1. WSeS (space group P-3m1): r²SCAN+D4 shear modulus μ 39 GPa, modulus of elasticity in tension 94 GPa
2. Mg3GeBr3 (space group Pm-3m, no. 221), (110) slab: DFT-PBEsol surface energy σ 0.16 J/m^2
3. Sr2HfTe4 (space group Pbam): DFT-HSE06 computed band-gap energy 1.01 eV
4. TiAl4 (space group I4/m, no. 87), (101) slab: DFT-r2SCAN surface energy σ 1.45 J/m^2
5. MgHf3S6 (space group C2/m, no. 12): r²SCAN+rVV10 E_f -1.75 eV per atom
6. Ga2AlAs3 (space group Imm2, no. 44): HSEsol computed band-gap energy 1.88 eV
7. SiOS (space group I-43m, no. 217): a learned potential, Reuss's bound at 300 K, on a structure that the potential relaxed and DFT didn't Reuss bulk modulus at 300 K from a machine-learning interatomic potential 13.9 GPa
8. AlHf4N3 (space group P6_3/mmc, no. 194), (10-13) slab: DFT-r2SCAN surface energy σ 2.18 J/m^2
9. TiVAlN (space group P6_3mc, no. 186): DFT-r2SCAN calculated density 4.70 g/cm3, crystal binding energy relative to isolated atoms 5.52 eV per atom, DOS at E_F 0.30 per eV per atom
10. Nb8InSb (space group R-3m): DFT-r2SCAN shear modulus μ 50 GPa, modulus of elasticity in tension 136 GPa
11. Nb2O3F3 (space group R-3m): r²SCAN+rVV10 calculated density 3.89 g/cm3, decomposition energy (negative if stable) -17 meV atom⁻¹, crystal binding energy relative to isolated atoms 6.24 eV per atom, DOS at E_F 0.31 per eV per atom
12. TiNb3O (space group P4/nmm, no. 129): DFT-PBEsol net spin moment 0.00 μB/atom